Simulation summary

crystal, symmetry, case, theory, remark, result
amorphous InGaZnO4, -, "O atom (bonded to 2 Ga and 1 Zn; 3.84 Å from the defect) at an O vacancy (charge 0; the missing O was bonded to 1 Ga and 2 Zn; nearest metals Zn at 1.6 Å, Ga at 1.7 Å, Zn at 1.8 Å, Zn at 2.7 Å and Zn at 3.3 Å)", r2SCAN, such values missed their lab check; a learned potential made the glass, oxygen-17 quadrupolar coupling C_Q 5.11 MHz; electric field gradient asymmetry parameter 0.13
Si (silicon), Fd-3m, "ordered substitutional alloy with Zn occupying 1/16 of the Si sites, cell formula Si15Zn, SG F-43m, charge 0, tensile axis [111], other σij = 0", HSE06 on r²SCAN geometries, "not checked against measurements; a rough estimate, from a coarse k-mesh; earlier instabilities weren't tested", ideal tensile strength estimated at the r2SCAN peak strain 19.8 GPa
"dried amorphous SiO2, with strained, exposed Si and 1.4 free OH per nm²", -, "Br atom (bonded to Hf; one of 4 alike) of intact adsorbed HfBr4, coverage 0.69 per nm²", r²SCAN ΔSCF on r²SCAN+rVV10 geometries, "not checked against measurements; one small patch, and a learned potential made the glass; the surface is metastable, as it has a lower form; at best metastable, as a reacted form is lower", "Br 3d5/2 binding energy shift relative to Br bonded to Hf in gas-phase HfBr4 -1.06 eV; Br 3d5/2 binding-energy shift excluding final-state relaxation, relative to Br bound to Hf in gaseous HfBr4 -0.39 eV; final-state contribution to the Br 3d5/2 core-level shift relative to Br bonded to Hf in gas-phase HfBr4 -0.67 eV"
Co(iPr-amd) adsorbed on Al/Co-terminated CoAl(110), -, "iPr-amd: N,N'-diisopropylacetamidinate", RPBE//rev-vdW-DF2, the same calculation in rev-vdW-DF2 missed its lab check; the program warned about an electronic state, formation energy w.r.t. Co(s) + CH4(g) + NH3(g) + H2(g) 9.27 eV
bare molybdenum(110), -, "reaction MoCp2H2 → C10H11Mo* + H* (by C-H scission; MoCp2H2 = bis(cyclopentadienyl)dihydridomolybdenum) at a full inhibitor layer of butanethiol (bound by BuSH → C4H9S* + ½ H2; 5.9 per nm²), 1.54 nm² slab cell, gas phase at 10 Pa", transition-state theory on optB88-vdW//r²SCAN+rVV10, "not checked against measurements; a structure isn't fully relaxed; from a constrained structure, not a true saddle; the final products' energy is unknown; the inhibitors move aside, over an unknown barrier; with estimated vibrations", "log10 of the site-normalised net rate (s⁻¹) at 150 °C, parallel reactions not considered -58.0; log10 of the site-normalised net rate (s⁻¹) at 250 °C, parallel reactions not considered -47.2; log10 of the site-normalised net rate (s⁻¹) at 350 °C, parallel reactions not considered -39.8"
amorphous InGaZnO_x (In/Ga/Zn molar ratio 5/1/6), -, "O atom (neighbours Zn at 2.00 Å (which has 5 O), In at 2.16 Å (6 O), In at 2.20 Å (6 O), In at 2.21 Å (6 O); 3.61 Å from the defect) at an O vacancy holding one H (charge -1; as H on metal; the missing O was bonded to 4 In; nearest metals In at 1.7 Å, In at 2.2 Å, In at 2.3 Å, In at 2.6 Å and In at 3.7 Å)", HSE06 on r²SCAN geometries, "such values missed their lab check; a learned potential made the glass; it may ionize in a larger cell; metals trap two of the electrons, and in HSE06 such forms are almost never as stable as charge +1", oxygen-17 quadrupolar coupling C_Q 2.64 MHz; electric field gradient asymmetry parameter 0.06
reaction 11/3 WSi2(s) + W(C6H6)2(g) → 22/3 SiC(s) + 14/3 WC(s) + 6 H2(g), -, -, RPBE//rev-vdW-DF2, "this method missed its lab check, putting depositions too far uphill", electronic energy of reaction -1.86 eV; reaction free energy at 200 °C with each gas at 1 bar -5.52 eV; reaction free energy at 300 °C with each gas at 1 bar -6.00 eV; reaction free energy at 400 °C with each gas at 1 bar -6.48 eV
CH2C(CH)NH2 adsorbed on Mo/N-terminated β-Mo2N(001), -, -, rev-vdW-DF2, this method missed its lab check; the program warned about an electronic state, "energy of formation from CH4(g), NH3(g) and H2(g) 1.36 eV"
bond scission of adsorbed CH3CH(CH3)OH that gives CH3CH(CH3)O* and H* on nickel (111), -, -, optB88-vdW//rev-vdW-DF2, the same calculation in rev-vdW-DF2 missed its lab check, transition-state energy relative to the adsorbed reactant 0.89 eV; transition-state energy referenced to the vapor-phase reactant 0.09 eV
S substituting for Si at the coincidence interface of C54 TiSi2(001) with Ta-terminated WC-type TaN(0001), -, "substituting on the most open Si site, one solute atom per 1.38 nm², matched at 7:19 surface cells, rotated by 4.2°, TaN strained by -1.2% and -1.8%, with a the shortest axis and c the longest", r2SCAN, "not checked against measurements; an idealized interface, with no sites tried inside the TaN; the host has moments that may be an artifact", energy change on moving the solute from a substitutional site in bulk TiSi2 to the segregation site -0.42 eV
lone H ad-atom on Rh(111), -, -, PBEsol, -, "d(ad–Rh), shortest, most stable site 1.85 angstrom; vertical adatom height in the most favourable adsorption site, referenced to the clean surface's outermost atom 1.00 angstrom; q_Bader at the most stable adsorption site -0.14 e; adatom local spin magnetic moment, magnitude, by Hirshfeld analysis at the energetically most favorable site 0.00 μB; E_hcp − E_fcc 0.031 eV"
reaction Ru(acac)3(g) + [Al(N(CH3)2)3]2(g) → Ru(s) + 2 Al(N(CH3)2)2(acac)(g) + Hacac(g) + 2 CH3NCH2(g) + 1/2 H2(g), -, "Hacac: acetylacetone (enol), acac: acetylacetonate", ωB97M-V with measured sublimation enthalpies, this method missed its lab check, ΔHr at 298 K -0.37 eV
anatase (titanium dioxide), -, Ti-site Ce (Ce_Ti), HSE06, less sure for a partly filled d or f shell; the carriers may be the host's own; a charge may not be stable; the host's gap is unsure; not checked against measurements, ε(3+/2+) − Ev 0.80 eV; Ec − ε(3+/2+) 2.89 eV; ε(2+/0) − Ev 1.08 eV; Ec − ε(2+/0) 2.61 eV
amorphous InGaZnO_x (In/Ga/Zn molar ratio 1/3/2), -, "Ga atom (bonded to 4 O; 2.39 Å from the defect) at interstitial H (charge -1; as H on metal; nearest metals Ga at 1.6 Å, Ga at 2.4 Å, Zn at 2.4 Å, Ga at 2.8 Å and Zn at 2.9 Å)", r2SCAN, "not checked against measurements; a learned potential made the glass; usually not the lowest form at this charge; includes a lasting rearrangement of the glass; without the cell's charged background, about 0.2 eV higher per unit of positive charge; with the core hole its sign may differ", initial-state Ga 1s core-level shift (CLS) from the mean Ga binding energy in the defect-free film 0.07 eV; initial-state Ga 1s core-level shift (CLS) from the same atom's binding energy in the pristine structure 0.20 eV
"Al2O3 (amorphous, 7.2 surface F per nm²)", -, "C atom (bonded to 3 H and C; one of 4 alike) of intact adsorbed SiH3(NiPr2), adsorption density 0.90 nm⁻²", r²SCAN+rVV10, "one small patch, and a learned potential made the glass; the surface is metastable, as it has a lower form; a bond of the surface opens", interatomic distance between bonded C and H atoms 1.09 angstrom; C-C bond distance 1.53 angstrom; z coordinate relative to the highest non-hydrogen atom of the slab without adsorbate 1.3 angstrom
the gas-phase dissociative electron attachment e⁻ + CHF=CH → CHF + CH⁻, -, parent molecule: 2-fluorovinyl radical, PBE0-D3(BJ)//ωB97X-D3(BJ), not checked against measurements, thermodynamic energy threshold E_thr at 0 K 5.38 eV